## TaW [P4/nmm, no. 129]
DFT-PBE results
formation enthalpy: -0.08 eV per atom

## GeO2 [Pnma]
DFT-r2SCAN results
formation enthalpy: -1.75 eV per atom
experiment: GeO2 (phase not stated): formation enthalpy = -131.7 kcal/mol (298 K)